Simulation summary

- Hf3N2O3 [Cmcm], under 4 GPa pressure: DFT-PBE electron band mass 0.90 mₑ
- ZrTi2Pb3O9 [P4/mmm]: DFT-PBEsol electron band mass 0.71 mₑ
- Cs2NaInCl6 [Fm-3m]: DFT-PBEsol electron band mass 0.42 mₑ
- hexagonal GaInO3, under biaxial strain of -2% in the (0001) plane: DFT-PBE electron band mass 0.21 mₑ
- ordered MoSSe0.5Te0.5 [P3m1], under biaxial strain of -1.2% in the (0001) plane: PBE+D3(BJ) electron band mass 0.64 mₑ
- CsLaNb2O7 [P4/mmm], +2% uniaxial strain along [100]: DFT (r2SCAN) electron band mass 0.55 mₑ
- baddeleyite-type TaNO, under biaxial strain of -3% in the (001) plane: DFT-PBE electron band mass 0.65 mₑ
- ordered K0.5Na0.5BiHf2O6 [Pmm2], under biaxial strain of -1% in the (100) plane: DFT-PBEsol electron band mass 0.51 mₑ